With r2SCAN meta-GGA, we obtain for ordered Rb₀.₅Na₀.₅LiO in Pmn2₁ (+2.4% uniaxial strain along [001]) a harmonic average of the effective mass of holes over crystal directions of 2.206 m_0.
Calculations on ordered CaZr₀.₅Ti₀.₅O₃ in P4mm with DFT (PBEsol) (remark: doubtful) yield a harmonic average of the effective mass of holes over crystal directions of 1.570 m_0 and a second-order elastic constant C33 of 109.4 GPa.
Calculations on Sr₂OBr₂ in Cmmm (on the lattice of Sr2OCl2) with LAK yield a harmonic average of the effective mass of holes over crystal directions of 1.456 m_0.
With DFT (PBEsol), we obtain for Ag₆InAuS₄ (silver indium gold sulfide) in R3̄ a harmonic average of the effective mass of holes over crystal directions of 1.485 m_0.
With r2SCAN meta-GGA, we obtain for NaAsF₄ in R3̄m a harmonic average of the effective mass of holes over crystal directions of 3.415 m_0.
Calculations on ordered Sc₀.₅In₀.₂₅Al₀.₂₅N in Pmmm (at 20 GPa) with DFT (PBE) yield a harmonic average of the effective mass of holes over crystal directions of 0.448 m_0.
Calculations on ordered TlGeCl₁.₅Br₁.₅ in P4̄m2 with DFT (PBEsol) (remark: doubtful: the gap is so narrow that the bands may be inverted) yield a harmonic average of the effective mass of holes over crystal directions of 0.021 m_0.
Calculations on fluorite ceria (-1% biaxial strain in the (111) plane) with DFT-LDA (remark: doubtful) yield a harmonic average of the effective mass of holes over crystal directions of 1.325 m_0.
With r2SCAN meta-GGA, we obtain for Rb₂SnBrClI₄ in I4mm (on the lattice of Cs2SnBrClI4) (remark: doubtful) a harmonic average of the effective mass of holes over crystal directions of 0.862 m_0.
Calculations on Y₂Cl₃ (yttrium sesquichloride) in C2/m (+3.6% biaxial strain in the (001) plane) with AM05 (remark: doubtful) yield a harmonic average of the effective mass of holes over crystal directions of 2.669 m_0.
With r2SCAN meta-GGA, we obtain for Pb₇S₆Se in C2/m (+1% uniaxial strain along [001]) a harmonic average of the effective mass of holes over crystal directions of 0.149 m_0, an E_strained − E_unstrained of 0.457 meV atom⁻¹ and a tension-positive uniaxial stress of 0.546 GPa.
Calculations on RbCdF₃ (rubidium cadmium fluoride) in Pm3̄m (-1.5% biaxial strain in the (110) plane) with DFT (PBE) (remark: doubtful) yield a harmonic average of the effective mass of holes over crystal directions of 0.994 m_0.
Calculations on antifluorite sodium selenide in Fm3̄m with PBEsol+SOC yield a harmonic average of the effective mass of holes over crystal directions of 0.694 m_0.
With DFT (PBE), we obtain for ScAlO₃ (scandium aluminate) in R3c a harmonic average of the effective mass of holes over crystal directions of 1.109 m_0, a VRH shear modulus G of 98.44 GPa, an isotropic Young's modulus in the Voigt–Reuss–Hill (VRH) scheme of 249.5 GPa, a second-order elastic constant C11 of 363.2 GPa and a second-order elastic constant C12 of 163.7 GPa. As measured, ScAlO3 (perovskite, Pnma) has a shear modulus of 140 GPa (isotropic aggregate value).
With DFT (PBE), we obtain for CsPbClI₂ in Pmmm (at 3 GPa) a harmonic average of the effective mass of holes over crystal directions of 0.391 m_0.
Calculations on Na2H3CO4F in P21/m (-2% biaxial strain in the (010) plane) with PBE+D3(BJ) yield a harmonic average of the effective mass of holes over crystal directions of 5.105 m_0.
With PBE+D3(BJ), we obtain for AlB₅P₆ in Cm (+1.6% uniaxial strain along [100]) a harmonic average of the effective mass of holes over crystal directions of 0.304 m_0.
Calculations on BaTiO₂S in P4/mmm with DFT (PBE) yield a harmonic average of the effective mass of holes over crystal directions of 0.629 m_0.
With DFT (PBE), we obtain for In3Al2P5 in R3m a harmonic average of the effective mass of holes over crystal directions of 0.228 m_0, a VRH shear modulus G of 36.30 GPa, an isotropic Young's modulus in the Voigt–Reuss–Hill (VRH) scheme of 92.37 GPa, a second-order elastic constant C11 of 122.3 GPa and a second-order elastic constant C12 of 43.26 GPa.
Calculations on ordered Ge₂.₅Si₀.₅N₄ in F4̄3m (+0.5% uniaxial strain along [001]) with DFT-LDA yield a harmonic average of the effective mass of holes over crystal directions of 0.713 m_0.
Calculations on ordered Ge₀.₇₅Si₀.₂₅O₂ in P2/m with rSCAN yield a harmonic average of the effective mass of holes over crystal directions of 1.306 m_0.
Calculations on InGa2Al2N5 in Cm (+2.4% uniaxial strain along [001], other dimensions held) with DFT (PBEsol) (remark: doubtful) yield a harmonic average of the effective mass of holes over crystal directions of 0.925 m_0.
Calculations on HfWO₅ (hafnium tungsten oxide) in I4mm with DFT (PBEsol) (remark: doubtful) yield a harmonic average of the effective mass of holes over crystal directions of 1.554 m_0.
Calculations on LaTeCl in P4/nmm (-3.6% uniaxial strain along [110]) with SCAN yield a harmonic average of the effective mass of holes over crystal directions of 0.404 m_0, an E_strained − E_unstrained of 12.64 meV atom⁻¹ and a tension-positive uniaxial stress of -4.038 GPa.
With DFT (PBEsol), we obtain for ordered Mg₀.₄Zn₀.₆S₀.₈Se₀.₂ in R3m (+4.5% uniaxial strain along [11-20]) a harmonic average of the effective mass of holes over crystal directions of 0.611 m_0.
With DFT (PBE), we obtain for Mg6ZnSe7 in R-3m a harmonic average of the effective mass of holes over crystal directions of 0.675 m_0.
With DFT (PBEsol), we obtain for RbYCdN₂ (rubidium yttrium cadmium nitride) in Ima2 (remark: doubtful: the gap is so narrow that the bands may be inverted) a harmonic average of the effective mass of holes over crystal directions of 1.646 m_0.
With DFT (PBE), we obtain for ordered PbSe₀.₇₅S₀.₂₅ in Pm3̄m a harmonic average of the effective mass of holes over crystal directions of 0.120 m_0.
With DFT (PBEsol), we obtain for ordered SrHf₀.₅Zr₀.₅O₃ in Pmm2 (on the lattice of Sr2HfTiO6) (remark: doubtful) a harmonic average of the effective mass of holes over crystal directions of 1.273 m_0.
With WC, we obtain for rock-salt magnesium oxide (+1% uniaxial strain along [111]) a harmonic average of the effective mass of holes over crystal directions of 0.875 m_0.
With DFT (PBE), we obtain for Li₂ZrMoO₆ (lithium zirconium molybdenum oxide) in R3 (+1.5% shear strain between [11-20] and [0001]) a harmonic average of the effective mass of holes over crystal directions of 2.179 m_0, an E_strained − E_unstrained of 0.386 meV atom⁻¹ and a τ_shear of 0.750 GPa.
Calculations on Ba2PbWO6 in I4/m (on the lattice of Ba2CaWO6) with DFT (PBEsol) yield a harmonic average of the effective mass of holes over crystal directions of 0.355 m_0.